Relaxed structures from a DFT study of these cases:
- P on Si's site with added H near the interface of HfO2 on Si(001)
- P on Si's site near the interface of HfO2 on Si(001)

They can include metastable forms and reference structures, such as a clean host or a free molecule. Learned potentials proposed many of the starting structures, and made any amorphous part.

A periodic cell (H5Hf39O90PSi103, charge +2), relaxed in r2SCAN:
238
Lattice="10.8885 0 0 0 10.8885 0 -0.3885 -0.5417 31.6355" pbc="T T T"
O 1.316 9.365 0.167
O 1.171 4.165 0.298
Si 7.629 8.409 0.387
Si 0.146 10.496 0.389
Si 5.355 10.741 0.426
Si 2.391 3.095 0.539
Si 10.846 5.21 0.643
Si 7.434 3.199 0.737
Si 5.819 4.99 0.715
Si 2.381 8.235 0.68
Si 1.216 1.334 1.668
Si 9.313 9.503 1.695
Si 6.516 1.366 1.85
Si 3.962 4.13 1.926
Si 9.281 4.052 1.926
Si 6.678 6.817 1.891
Si 3.912 9.526 1.868
Si 1.12 6.77 1.962
Si 7.994 0.005 3.106
Si 10.707 2.624 3.131
Si 2.529 0.038 3.165
Si 5.259 8.146 3.214
Si 10.607 8.178 3.199
Si 5.197 2.688 3.289
Si 2.565 5.466 3.262
Si 8.027 5.499 3.293
Si 9.341 1.322 4.529
Si 1.17 4.035 4.508
Si 1.147 9.538 4.513
Si 6.645 9.533 4.509
Si 3.847 1.33 4.624
Si 6.618 4.084 4.573
Si 3.897 6.823 4.609
Si 9.366 6.834 4.655
Si 5.265 -0.034 5.905
Si 10.675 -0.016 5.922
Si 2.488 2.721 5.946
Si 7.994 2.705 5.902
Si 5.253 5.439 5.944
Si 10.745 5.421 5.911
Si 2.501 8.185 5.919
Si 7.957 8.201 5.944
Si 9.375 4.064 7.247
Si 1.144 1.33 7.288
Si 6.628 1.327 7.256
Si 3.882 4.069 7.283
Si 1.195 6.779 7.294
Si 6.618 6.813 7.279
Si 3.903 9.5 7.27
Si 9.348 9.519 7.315
Si 2.529 -0.017 8.619
Si 5.245 2.672 8.608
Si 8.024 5.448 8.582
Si 7.958 0.003 8.689
Si 10.693 2.734 8.673
Si 2.552 5.431 8.672
Si 5.241 8.142 8.654
Si 10.693 8.134 8.66
Si 6.596 4.12 9.857
Si 3.88 1.32 9.991
Si 9.349 1.364 10.009
Si 1.207 4.056 10.037
Si 3.897 6.794 10.038
Si 9.351 6.754 10.021
Si 1.176 9.52 9.976
Si 6.598 9.488 10.026
Si 5.302 5.406 11.339
Si 5.188 -0.061 11.369
Si 10.72 0.015 11.361
Si 2.552 2.657 11.401
Si 10.746 5.419 11.393
Si 7.947 8.087 11.362
Si 2.523 8.168 11.364
Si 7.832 2.951 11.52
H 6.931 3.915 12.367
Si 6.562 1.347 12.641
Si 9.366 9.465 12.602
Si 3.977 4.005 12.714
Si 1.267 6.748 12.734
Si 1.214 1.298 12.795
Si 9.477 4.068 12.834
Si 6.653 6.69 12.785
Si 3.889 9.44 12.786
Si 8.003 0.014 13.84
Si 10.706 8.119 13.985
P 5.279 2.65 14.123
Si 2.685 5.385 14.109
Si 5.241 8.044 14.133
Si 2.563 -0.063 14.178
Si -0.074 2.698 14.191
Si 8.043 5.35 14.204
Si 6.677 9.566 15.157
Si 9.256 1.319 15.308
Si 3.965 1.316 15.534
Si 1.317 4.097 15.52
Si 9.457 6.764 15.456
Si 1.131 9.416 15.451
Si 6.59 3.99 15.568
Si 3.933 6.72 15.642
Si 8.101 8.341 16.472
Si 10.328 10.597 16.579
Si 5.553 -0.024 16.74
Si 0.345 5.866 16.741
Si 1.997 7.616 16.675
Si 7.682 2.277 16.783
Si 2.891 2.961 16.877
Si 5.122 5.19 17.106
O 9.176 9.484 17.198
O 6.642 1.092 17.303
O 6.942 7.649 17.327
O 4.02 4 17.531
O 4.954 9.909 17.924
O 10.583 0.424 18.027
H 8.341 2.898 17.956
H 2.208 8.03 18.078
O 2.325 2.239 18.208
O 0.016 5.393 18.239
O 5.745 5.715 18.51
Hf 5.972 7.993 19.074
Hf 9.235 10.227 19.328
O 7.728 8.97 19.393
Hf 1.005 1.391 19.481
O 1.668 10.278 19.535
O 3.91 7.874 19.569
Hf 3.67 9.996 19.711
O 10.583 2.832 19.778
O 8.589 6.133 19.833
O 8.094 0.901 19.869
O 4.351 1.048 19.929
O 6.002 3.002 20.025
Hf 10.125 4.848 19.993
Hf 3.981 3.154 20.272
O 10.124 8.729 20.303
O 2.503 4.535 20.487
Hf 6.85 4.931 20.463
O 5.502 9.694 20.589
O 8.525 3.767 20.685
O 6.532 7.101 20.744
O 10.493 0.369 20.787
Hf 6.265 0.858 20.78
O 2.113 1.963 21.068
O 4.834 5.042 21.067
Hf 3.341 6.6 21.147
Hf 8.402 7.838 21.174
Hf 9.216 1.994 21.401
O 0.37 5.277 21.548
Hf 0.865 9.567 21.485
O 1.535 7.638 21.581
O 2.958 10.059 21.632
O 7.633 9.903 21.868
O 7.309 1.923 22.185
O 4.088 2.853 22.274
Hf 1.669 3.806 22.298
O 4.433 7.66 22.321
O 9.153 6.341 22.405
O 6.92 4.932 22.505
O 5.248 0.43 22.638
O -0.21 2.821 22.558
Hf 3.204 0.845 22.765
O 10.193 8.734 22.845
Hf 5.707 9.102 22.763
O 3.05 5.425 22.937
Hf 0.173 6.764 23.008
Hf 5.039 4.526 23.248
O 7.434 7.966 23.233
O 1.088 -0.247 23.261
O 9.239 0.77 23.387
O 2.05 2.255 23.684
Hf 8.631 9.76 23.716
Hf 7.854 6.013 24.02
Hf 0.22 1.476 24.098
Hf 6.789 1.489 24.102
O 0.875 5.037 24.061
O 1.645 7.727 24.348
O 6.029 3.261 24.432
O 6.695 10.353 24.435
O 3.307 -0.267 24.499
O 5.742 6.002 24.512
O 4.982 8.592 24.749
O 9.943 6.659 24.836
Hf 2.629 5.989 24.955
O 3.682 4.237 25.094
O 8.559 4.426 25.209
Hf 1.664 9.57 25.279
O 0.262 2.86 25.546
O 5.123 1.337 25.567
O 8.893 9.622 25.701
O 0.736 0.397 25.801
O 8.013 1.517 25.756
Hf 10.526 4.802 25.769
O 7.661 7.053 25.839
Hf 4.796 10.276 25.896
Hf 5.684 7.257 26.1
Hf 4.388 2.99 26.416
O 1.419 5.656 26.547
O 3.668 6.836 26.49
Hf 9.418 7.774 26.573
Hf 7.798 3.3 26.834
O 0.367 8.699 26.75
O 3.068 9.482 26.792
O 5.936 4.2 26.902
O 6.244 9.206 27.046
Hf 8.025 -0.124 27.301
O 2.515 2.701 27.347
Hf 0.487 1.831 27.368
O 9.775 3.383 27.357
O 9.9 5.992 27.507
O 4.5 0.34 27.928
O 9.83 0.498 27.867
O 7.094 1.709 27.996
Hf 2.326 6.675 28.115
O 6.129 6.743 28.113
O 8.901 8.901 28.215
O 1.441 0.226 28.559
O 7.828 4.331 28.74
O 3.675 5.307 28.685
Hf -0.061 9.724 28.691
O 4.736 2.964 28.776
Hf 3.133 9.938 28.804
Hf 5.861 4.9 28.878
Hf 10.086 4.628 29.016
O 1.659 8.471 29.017
O 0.534 2.985 29.097
O 6.95 -0.427 29.188
Hf 2.51 3.638 29.153
O 1.198 5.378 29.187
Hf 6.39 8.495 29.163
Hf 5.644 1.176 29.264
O 4.416 8.482 29.269
O 7.49 7.381 30.506
O 10.193 10.254 30.515
O 4.435 0.007 30.657
O 2.773 2.459 30.754
O 5.356 4.885 30.802
H 7.272 2.309 30.902
O 9.753 5.133 30.913
H 2.649 7.005 31.171
O 6.093 9.055 31.615

A periodic cell (H5Hf39O90PSi103, charge +1, net moment 1 μB), relaxed in r2SCAN:
238
Lattice="10.8885 0 0 0 10.8885 0 -0.3885 -0.5417 31.6355" pbc="T T T"
O 1.306 9.304 0.147
O 1.191 4.117 0.25
Si 7.637 8.35 0.359
Si 0.151 10.446 0.395
Si 5.359 10.689 0.403
Si 2.402 3.037 0.508
Si 10.866 5.153 0.633
Si 7.439 3.144 0.708
Si 5.818 4.936 0.713
Si 2.383 8.179 0.651
Si 1.238 1.275 1.652
Si 9.32 9.434 1.675
Si 6.539 1.298 1.816
Si 3.927 9.459 1.837
Si 9.303 3.979 1.894
Si 3.97 4.054 1.906
Si 1.143 6.704 1.943
Si 6.697 6.757 1.87
Si 2.551 -0.032 3.139
Si 10.723 2.555 3.112
Si 8.006 10.823 3.083
Si 2.581 5.391 3.242
Si 5.275 8.081 3.191
Si 10.624 8.102 3.171
Si 5.214 2.605 3.254
Si 8.052 5.424 3.26
Si 9.354 1.251 4.504
Si 1.187 3.963 4.496
Si 6.63 4.01 4.531
Si 1.157 9.472 4.479
Si 6.66 9.464 4.493
Si 3.872 1.258 4.596
Si 9.383 6.75 4.622
Si 3.911 6.753 4.583
Si 10.695 -0.094 5.879
Si 2.518 2.636 5.914
Si 8.004 2.634 5.864
Si 10.755 5.342 5.893
Si 5.268 5.356 5.901
Si 2.514 8.111 5.875
Si 7.981 8.111 5.905
Si 5.284 10.786 5.886
Si 1.154 1.268 7.246
Si 6.64 1.273 7.24
Si 9.369 3.989 7.228
Si 6.63 6.725 7.239
Si 3.903 9.432 7.234
Si 3.902 3.996 7.26
Si 1.201 6.717 7.263
Si 9.351 9.444 7.268
Si 2.533 -0.096 8.569
Si 7.986 -0.088 8.62
Si 5.271 2.625 8.603
Si 10.706 2.634 8.61
Si 2.559 5.357 8.63
Si 8.014 5.367 8.565
Si 5.244 8.049 8.592
Si 10.708 8.07 8.616
Si 3.878 1.249 9.935
Si 6.655 4.018 9.918
Si 6.604 9.403 9.939
Si 9.353 1.278 9.973
Si 1.189 3.984 9.976
Si 3.916 6.706 10.003
Si 9.355 6.694 9.97
Si 1.201 9.437 9.954
Si 5.194 -0.155 11.272
Si 10.742 -0.076 11.306
Si 2.534 2.588 11.329
Si 8.01 2.693 11.294
Si 5.315 5.332 11.328
Si 10.734 5.349 11.337
Si 7.945 8.029 11.301
Si 2.544 8.081 11.335
Si 6.578 1.271 12.484
Si 3.931 3.948 12.646
Si 9.341 9.421 12.556
Si 1.182 1.265 12.748
Si 9.386 4.002 12.719
Si 1.235 6.69 12.696
Si 6.614 6.689 12.744
Si 3.875 9.417 12.745
Si 7.963 -0.036 13.793
P 5.266 2.522 13.914
Si 10.671 8.075 13.948
Si 2.545 -0.076 14.138
Si -0.127 2.679 14.122
Si 2.654 5.325 14.067
Si 8.006 5.322 14.088
Si 5.221 8.034 14.104
Si 9.239 1.268 15.244
Si 6.606 3.79 15.248
Si 6.664 9.524 15.166
Si 9.408 6.713 15.422
Si 1.113 9.386 15.405
Si 3.986 1.308 15.479
Si 1.286 4.052 15.49
Si 3.892 6.694 15.572
Si 8.083 8.306 16.503
Si 10.33 10.582 16.538
Si 1.968 7.58 16.62
Si 5.552 -0.028 16.725
Si 7.655 2.255 16.672
Si 0.313 5.836 16.692
Si 2.932 2.986 16.836
H 6.299 4.964 16.765
O 9.189 9.465 17.192
O 6.657 1.077 17.277
Si 4.967 5.427 17.309
O 4.006 4.077 17.509
O 6.964 7.67 17.456
H 8.269 3.007 17.794
O 10.59 0.465 17.97
H 2.216 7.97 18.026
O 4.956 9.966 17.973
O 2.369 2.209 18.147
O -0.026 5.423 18.211
O 5.33 6.067 18.746
Hf 5.902 8.111 19.142
Hf 9.248 10.307 19.276
O 7.678 9.138 19.448
Hf 1.003 1.485 19.454
O 1.651 10.368 19.525
O 5.993 3.433 19.73
O 3.793 8.048 19.651
Hf 3.634 10.123 19.728
O 10.572 2.921 19.768
O 8.566 6.26 19.833
O 8.11 0.986 19.866
O 4.521 1.127 20.027
Hf 10.091 4.939 19.977
Hf 4.112 3.255 20.307
O 10.121 8.812 20.256
O 2.567 4.585 20.471
Hf 6.842 5.085 20.543
O 8.515 3.876 20.719
O 5.422 9.668 20.679
O 10.483 0.453 20.762
O 6.527 7.245 20.837
Hf 6.365 0.632 20.866
O 2.132 2.018 21.043
O 4.847 5.141 21.231
Hf 3.31 6.654 21.15
Hf 8.427 7.942 21.187
Hf 9.184 2.087 21.382
O 0.385 5.342 21.51
Hf 0.836 9.644 21.478
O 1.503 7.711 21.599
O 2.91 10.162 21.64
O 7.566 9.997 21.909
O 7.246 1.966 22.148
O 4.173 2.872 22.302
Hf 1.658 3.852 22.255
O 9.137 6.392 22.392
O 4.353 7.692 22.391
O -0.218 2.875 22.541
O 6.936 4.956 22.577
O 5.254 0.404 22.717
Hf 3.23 0.912 22.774
O 10.117 8.783 22.784
Hf 5.669 9.067 22.842
O 3 5.447 22.951
Hf 0.155 6.815 23.002
O 1.022 -0.225 23.284
Hf 5.031 4.574 23.314
O 7.449 8.042 23.278
O 9.198 0.846 23.379
O 2.041 2.311 23.656
Hf 8.611 9.83 23.761
Hf 7.856 6.075 24.043
Hf 0.206 1.53 24.081
Hf 6.76 1.533 24.098
O 0.832 5.088 24.052
O 1.61 7.774 24.354
O 3.276 -0.219 24.507
O 6.07 3.316 24.496
O 5.739 6.075 24.533
O 6.705 10.4 24.518
O 9.921 6.718 24.834
O 4.958 8.64 24.785
Hf 2.596 6.035 24.958
O 3.683 4.292 25.116
O 8.552 4.484 25.217
Hf 1.641 9.619 25.289
O 0.258 2.905 25.537
O 5.078 1.393 25.558
O 8.922 9.667 25.713
O 0.706 0.445 25.797
O 8.002 1.556 25.752
Hf 10.514 4.841 25.77
O 7.647 7.105 25.87
Hf 4.771 10.334 25.92
Hf 5.669 7.301 26.146
Hf 4.374 3.036 26.45
O 3.645 6.878 26.492
O 1.401 5.695 26.55
Hf 9.412 7.804 26.595
Hf 7.772 3.336 26.813
O 0.357 8.734 26.762
O 3.048 9.534 26.799
O 5.921 4.258 26.917
O 6.222 9.242 27.067
Hf 8.003 -0.088 27.303
O 9.753 3.41 27.344
Hf 0.463 1.865 27.363
O 2.493 2.744 27.351
O 9.886 6.024 27.511
O 4.485 0.376 27.939
O 9.805 0.538 27.878
O 7.058 1.739 27.981
Hf 2.323 6.708 28.133
O 6.115 6.775 28.133
O 8.88 8.939 28.219
O 1.424 0.261 28.551
O 7.82 4.351 28.738
O 3.664 5.329 28.688
Hf -0.073 9.762 28.695
O 4.726 2.992 28.761
Hf 3.12 9.971 28.824
Hf 5.859 4.93 28.895
Hf 10.063 4.647 29.014
O 1.646 8.507 29.022
O 0.512 3.012 29.091
O 6.939 -0.39 29.197
Hf 2.488 3.662 29.164
O 1.182 5.405 29.183
O 4.386 8.485 29.235
Hf 6.374 8.526 29.192
Hf 5.633 1.209 29.282
O 7.492 7.34 30.467
O 10.199 10.243 30.524
O 4.424 -0.024 30.64
O 2.775 2.414 30.71
O 5.332 4.854 30.803
H 7.255 2.27 30.86
O 9.755 5.107 30.917
H 2.64 6.963 31.126
O 6.094 9.003 31.548

A periodic cell (H5Hf39O90PSi103, charge -1, net moment 1 μB), relaxed in r2SCAN:
238
Lattice="10.8885 0 0 0 10.8885 0 -0.3885 -0.5417 31.6355" pbc="T T T"
O 1.342 9.325 0.15
O 1.213 4.126 0.258
Si 7.645 8.355 0.367
Si 0.176 10.459 0.401
Si 5.365 10.686 0.422
Si 2.427 3.051 0.529
Si 7.462 3.154 0.722
Si 5.843 4.948 0.719
Si 0.002 5.164 0.653
Si 2.405 8.197 0.681
Si 1.258 1.289 1.671
Si 9.339 9.446 1.68
Si 6.557 1.306 1.824
Si 9.324 3.996 1.917
Si 3.995 4.074 1.924
Si 6.715 6.767 1.889
Si 3.943 9.472 1.876
Si 1.161 6.721 1.965
Si 8.032 -0.05 3.097
Si 10.746 2.573 3.137
Si 2.57 -0.012 3.171
Si 5.299 8.093 3.221
Si 10.643 8.122 3.191
Si 5.243 2.619 3.269
Si 2.607 5.415 3.264
Si 8.073 5.441 3.287
Si 9.378 1.267 4.532
Si 1.212 3.986 4.523
Si 1.175 9.491 4.512
Si 6.687 9.485 4.518
Si 3.905 1.279 4.62
Si 6.653 4.023 4.563
Si 3.932 6.771 4.621
Si 9.406 6.771 4.65
Si 5.314 -0.079 5.912
Si 10.72 -0.069 5.91
Si 2.559 2.664 5.93
Si 8.035 2.65 5.897
Si 5.288 5.373 5.931
Si 10.782 5.368 5.92
Si 2.539 8.134 5.912
Si 8.008 8.133 5.929
Si 1.202 1.299 7.256
Si 6.666 1.293 7.277
Si 3.924 4.02 7.307
Si 9.403 4.012 7.262
Si 1.228 6.738 7.303
Si 6.654 6.744 7.259
Si 3.935 9.459 7.27
Si 9.376 9.467 7.299
Si 8.017 -0.063 8.649
Si 2.574 -0.048 8.591
Si 5.299 2.648 8.639
Si 10.775 2.667 8.615
Si 8.032 5.393 8.585
Si 5.271 8.056 8.611
Si 10.731 8.093 8.646
Si 2.58 5.385 8.68
Si 3.911 1.284 9.99
Si 9.431 1.311 9.955
Si 1.216 4.012 10.047
Si 6.685 4.045 9.954
Si 3.954 6.723 10.049
Si 9.369 6.712 9.999
Si 6.622 9.415 9.958
Si 1.24 9.476 9.962
Si 5.241 -0.132 11.288
Si -0.102 -0.042 11.312
Si 8.105 2.72 11.252
Si 7.963 8.045 11.327
Si 2.576 8.127 11.341
Si 2.584 2.626 11.409
Si 5.342 5.342 11.387
Si 10.729 5.384 11.386
Si 6.721 1.271 12.396
Si 9.376 9.45 12.553
Si 1.216 6.785 12.695
Si 1.193 1.303 12.787
Si 9.371 4.03 12.779
Si 3.897 4.062 12.764
Si 6.628 6.716 12.794
Si 3.9 9.46 12.772
H 5.934 2.084 13.362
Si 8.02 -0.011 13.753
Si 10.679 8.13 13.945
Si 2.588 5.456 14.081
Si 5.215 8.054 14.14
Si 2.551 -0.043 14.169
Si -0.112 2.719 14.166
Si 7.971 5.342 14.179
P 4.68 3.204 14.727
Si 6.683 9.586 15.117
Si 9.229 1.301 15.25
Si 9.443 6.751 15.405
Si 1.112 9.418 15.422
Si 1.323 4.103 15.519
Si 3.901 6.696 15.643
Si 3.88 1.274 15.663
Si 6.554 4.069 15.674
Si 8.104 8.352 16.423
Si 10.317 -0.276 16.54
Si 5.562 -0.031 16.721
Si 7.665 2.27 16.722
Si 0.317 5.864 16.709
Si 1.967 7.614 16.653
Si 2.936 3.021 16.923
Si 5.14 5.235 17.182
O 9.176 9.492 17.192
O 6.632 1.099 17.309
O 6.972 7.679 17.338
O 4.058 4.036 17.736
H 8.38 2.849 17.89
O 5 9.899 17.95
O 10.572 0.457 18.001
H 2.152 8.05 18.057
O -0.046 5.426 18.225
O 2.338 2.449 18.366
O 5.725 5.833 18.597
Hf 5.972 8.038 19.044
Hf 9.211 10.266 19.296
Hf 0.975 1.437 19.448
O 7.714 9.01 19.408
O 1.662 10.338 19.523
O 3.898 7.933 19.585
Hf 3.666 10.037 19.692
O 10.539 2.865 19.784
O 8.056 0.929 19.882
O 4.297 1.107 19.906
O 8.556 6.187 19.852
O 5.942 3.057 20.037
Hf 10.089 4.889 19.971
Hf 3.888 3.219 20.124
O 10.112 8.781 20.287
O 2.455 4.61 20.488
Hf 6.808 5.006 20.458
O 5.483 9.788 20.614
O 8.475 3.808 20.651
O 10.465 0.408 20.776
Hf 6.211 0.982 20.759
O 6.51 7.192 20.786
O 2.049 2 21.069
O 4.794 5.112 21.052
Hf 3.324 6.66 21.136
Hf 8.388 7.893 21.184
Hf 9.194 2.042 21.376
O 0.327 5.304 21.548
Hf 0.844 9.615 21.465
O 1.502 7.681 21.575
O 2.932 10.113 21.621
O 7.639 9.9 21.884
O 7.297 1.983 22.186
O 4.004 2.93 22.209
Hf 1.66 3.84 22.281
O 4.395 7.722 22.333
O 9.124 6.372 22.422
O 6.88 4.964 22.504
O 5.232 0.52 22.633
O -0.237 2.856 22.558
Hf 3.19 0.914 22.726
Hf 5.706 9.145 22.733
O 10.167 8.758 22.835
O 3.019 5.481 22.934
Hf 0.15 6.793 22.998
Hf 4.985 4.555 23.207
O 1.051 -0.221 23.261
O 7.413 7.991 23.272
O 9.206 0.804 23.403
O 2.03 2.288 23.685
Hf 8.616 9.786 23.722
Hf 7.823 6.033 24.022
Hf 0.198 1.512 24.085
Hf 6.782 1.518 24.098
O 0.856 5.072 24.065
O 1.627 7.765 24.342
O 5.928 3.258 24.398
O 6.67 10.388 24.406
O 3.298 -0.211 24.485
O 5.716 6.017 24.514
O 9.93 6.685 24.843
O 4.97 8.622 24.751
Hf 2.61 6.032 24.953
O 3.647 4.278 25.087
O 8.542 4.44 25.222
Hf 1.654 9.614 25.258
O 0.246 2.891 25.541
O 5.146 1.35 25.619
O 8.846 9.64 25.713
O 0.72 0.433 25.792
O 7.989 1.54 25.773
Hf 10.516 4.836 25.772
O 7.65 7.058 25.854
Hf 4.772 10.295 25.896
Hf 5.674 7.284 26.093
Hf 4.397 3.029 26.386
O 3.662 6.865 26.491
O 1.412 5.697 26.556
Hf 9.408 7.796 26.576
O 0.34 8.746 26.721
O 3.045 9.522 26.783
Hf 7.813 3.306 26.869
O 5.956 4.206 26.894
O 6.226 9.222 27.052
Hf 8.008 -0.117 27.326
O 2.521 2.715 27.335
Hf 0.489 1.852 27.359
O 9.79 3.41 27.367
O 9.897 6.02 27.52
O 9.822 0.524 27.868
O 4.499 0.333 27.956
O 7.107 1.716 28.04
Hf 2.358 6.695 28.132
O 6.119 6.748 28.109
O 8.9 8.924 28.221
O 1.44 0.244 28.549
O 3.694 5.302 28.675
Hf -0.066 9.745 28.687
O 4.745 2.965 28.758
O 7.836 4.342 28.751
Hf 3.125 9.953 28.819
Hf 5.868 4.905 28.886
Hf 10.117 4.651 29.029
O 1.637 8.485 28.994
O 0.55 2.995 29.092
O 6.933 -0.436 29.199
Hf 2.528 3.631 29.154
O 1.221 5.388 29.187
O 4.356 8.427 29.216
Hf 6.348 8.487 29.185
Hf 5.639 1.181 29.292
O 7.484 7.339 30.468
O 10.228 10.24 30.52
O 4.423 -0.056 30.641
O 2.8 2.419 30.726
O 5.366 4.853 30.799
H 7.277 2.282 30.872
O 9.791 5.114 30.924
H 2.666 6.982 31.154
O 6.085 8.99 31.552

A periodic cell (H5Hf39O90PSi103, charge +2), relaxed in r2SCAN:
238
Lattice="10.8885 0 0 0 10.8885 0 -0.3885 -0.5417 31.6355" pbc="T T T"
O 1.31 9.334 0.151
O 1.191 4.139 0.255
Si 7.638 8.368 0.372
Si 0.149 10.469 0.398
Si 5.355 10.698 0.41
Si 2.4 3.058 0.519
Si 10.864 5.175 0.633
Si 7.436 3.165 0.714
Si 5.817 4.957 0.718
Si 2.379 8.202 0.659
Si 1.231 1.3 1.657
Si 9.318 9.462 1.683
Si 6.53 1.321 1.819
Si 3.921 9.481 1.847
Si 9.298 4.006 1.897
Si 3.965 4.083 1.912
Si 1.134 6.73 1.947
Si 6.691 6.78 1.878
Si 2.547 -0.003 3.143
Si 8.003 -0.035 3.086
Si 10.718 2.584 3.115
Si 2.577 5.423 3.245
Si 5.272 8.108 3.198
Si 10.621 8.133 3.177
Si 5.211 2.637 3.26
Si 8.049 5.452 3.264
Si 9.347 1.286 4.508
Si 1.18 3.996 4.497
Si 6.625 4.046 4.539
Si 1.152 9.506 4.486
Si 6.654 9.498 4.495
Si 3.865 1.291 4.599
Si 3.904 6.787 4.588
Si 9.376 6.783 4.625
Si 5.279 -0.066 5.887
Si 10.69 -0.056 5.883
Si 2.511 2.672 5.915
Si 8 2.671 5.87
Si 5.263 5.398 5.91
Si 10.75 5.377 5.894
Si 2.51 8.149 5.882
Si 7.976 8.149 5.906
Si 6.632 1.311 7.241
Si 9.364 4.03 7.232
Si 6.621 6.778 7.249
Si 3.897 9.475 7.239
Si 1.147 1.309 7.251
Si 3.894 4.034 7.259
Si 1.194 6.755 7.263
Si 9.343 9.484 7.269
Si 2.529 -0.051 8.574
Si 7.979 -0.045 8.621
Si 5.262 2.665 8.601
Si 10.701 2.678 8.616
Si 2.555 5.398 8.628
Si 8.005 5.412 8.563
Si 5.242 8.11 8.61
Si 10.701 8.111 8.613
Si 3.871 1.298 9.942
Si 6.643 4.062 9.909
Si 1.192 9.479 9.948
Si 9.343 1.319 9.973
Si 1.189 4.029 9.979
Si 3.911 6.749 9.997
Si 9.341 6.742 9.967
Si 6.597 9.476 9.968
Si 5.19 -0.068 11.315
Si 10.735 -0.035 11.3
Si 2.53 2.631 11.341
Si 7.997 2.744 11.285
Si 5.309 5.375 11.322
Si 10.727 5.4 11.323
Si 2.542 8.125 11.322
Si 7.94 8.082 11.307
Si 6.581 1.371 12.544
Si 9.332 9.476 12.561
Si 1.172 1.299 12.745
Si 3.922 4.012 12.652
Si 9.389 4.034 12.69
Si 1.216 6.748 12.676
Si 6.605 6.729 12.738
Si 3.867 9.457 12.736
Si 7.956 0.015 13.808
Si 10.671 8.129 13.941
P 5.244 2.629 14.011
Si 2.599 5.357 14.043
Si 2.536 -0.048 14.126
Si -0.155 2.705 14.104
Si 8.053 5.394 14.056
Si 5.223 8.085 14.096
Si 6.664 9.564 15.168
Si 9.244 1.293 15.267
Si 6.757 3.83 15.287
Si 9.435 6.755 15.415
Si 1.1 9.434 15.405
Si 3.964 1.305 15.492
Si 1.238 4.073 15.462
Si 3.794 6.787 15.509
H 5.924 4.809 16.186
Si 8.091 8.328 16.477
Si 1.913 7.632 16.639
Si 10.326 10.601 16.555
Si 5.543 -0.018 16.739
Si 0.303 5.846 16.707
Si 7.698 2.248 16.758
Si 2.824 2.932 16.794
Si 4.723 5.44 17.212
O 9.187 9.474 17.183
O 6.629 1.11 17.288
O 3.896 4.053 17.434
O 6.973 7.655 17.397
H 8.305 2.971 17.895
O 10.584 0.445 17.997
H 2.228 8.003 18.036
O 4.958 9.943 17.958
O 2.296 2.157 18.105
O -0.014 5.394 18.214
O 5.425 5.949 18.532
Hf 5.931 8.058 19.104
Hf 9.259 10.26 19.297
O 7.693 9.074 19.423
Hf 1.013 1.433 19.481
O 1.663 10.313 19.534
O 3.843 7.95 19.614
Hf 3.653 10.055 19.738
O 10.586 2.871 19.772
O 6.006 3.336 19.754
O 8.59 6.186 19.827
O 8.117 0.94 19.864
O 4.509 1.067 20.011
Hf 10.12 4.883 19.991
Hf 4.117 3.197 20.349
O 10.121 8.758 20.277
O 2.575 4.533 20.478
Hf 6.872 4.999 20.545
O 8.544 3.819 20.741
O 5.452 9.615 20.655
O 10.493 0.4 20.773
O 6.535 7.144 20.753
Hf 6.364 0.605 20.863
O 2.156 1.976 21.052
O 4.863 5.095 21.194
Hf 3.327 6.614 21.171
Hf 8.418 7.879 21.175
Hf 9.2 2.025 21.405
O 0.403 5.309 21.52
Hf 0.854 9.598 21.491
O 1.526 7.67 21.6
O 2.94 10.096 21.643
O 7.583 9.964 21.889
O 7.26 1.917 22.16
O 4.193 2.83 22.324
Hf 1.669 3.82 22.276
O 9.152 6.362 22.39
O 4.396 7.652 22.381
O -0.202 2.839 22.544
O 6.948 4.921 22.573
O 5.252 0.364 22.703
Hf 3.222 0.856 22.792
O 10.156 8.757 22.812
Hf 5.674 9.059 22.861
O 3.026 5.414 22.955
Hf 0.17 6.784 23.012
O 7.449 8.002 23.238
O 1.07 -0.229 23.265
Hf 5.049 4.545 23.321
O 9.231 0.801 23.371
O 2.057 2.282 23.667
Hf 8.625 9.793 23.751
Hf 7.872 6.045 24.046
Hf 0.223 1.499 24.094
Hf 6.761 1.501 24.11
O 0.851 5.056 24.056
O 1.63 7.743 24.355
O 3.292 -0.262 24.516
O 6.081 3.289 24.501
O 5.758 6.044 24.535
O 6.717 10.362 24.498
O 9.935 6.687 24.834
O 4.968 8.61 24.793
Hf 2.613 6.004 24.971
O 3.699 4.263 25.121
O 8.565 4.457 25.215
Hf 1.654 9.581 25.309
O 0.274 2.878 25.543
O 5.087 1.358 25.559
O 8.014 1.529 25.744
O 8.935 9.644 25.705
O 0.721 0.412 25.797
Hf 10.526 4.814 25.777
O 7.662 7.095 25.853
Hf 4.776 10.302 25.941
Hf 5.685 7.272 26.151
Hf 4.388 3.007 26.458
O 3.659 6.856 26.496
O 1.413 5.673 26.555
Hf 9.426 7.784 26.597
Hf 7.783 3.313 26.817
O 0.373 8.702 26.768
O 3.055 9.508 26.814
O 5.932 4.238 26.918
O 6.235 9.219 27.067
Hf 8.018 -0.112 27.303
O 9.764 3.389 27.344
Hf 0.478 1.842 27.373
O 2.508 2.721 27.357
O 9.892 6 27.509
O 4.493 0.355 27.945
O 9.818 0.516 27.875
O 7.065 1.714 27.97
Hf 2.336 6.695 28.141
O 6.138 6.756 28.136
O 8.895 8.92 28.217
O 1.433 0.243 28.557
O 7.83 4.327 28.738
O 3.676 5.314 28.69
Hf -0.065 9.744 28.71
O 4.74 2.974 28.768
Hf 3.129 9.956 28.848
Hf 5.87 4.911 28.898
Hf 10.073 4.63 29.018
O 1.653 8.493 29.034
O 0.523 2.996 29.093
O 6.951 -0.408 29.197
Hf 2.498 3.65 29.167
O 1.192 5.391 29.184
O 4.393 8.462 29.236
Hf 6.38 8.51 29.198
Hf 5.647 1.191 29.284
O 7.5 7.35 30.483
O 10.194 10.254 30.525
O 4.42 -0.034 30.637
O 2.779 2.422 30.725
O 5.342 4.864 30.805
H 7.25 2.29 30.865
O 9.758 5.118 30.912
H 2.64 6.981 31.139
O 6.091 9.013 31.559
